First-principles data

When Si3C in P31m is calculated with LDA, the enthalpy of mixing ΔH_mix with respect to pure P63/mmc silicon and P63/mmc carbon is 59.78 meV atom⁻¹.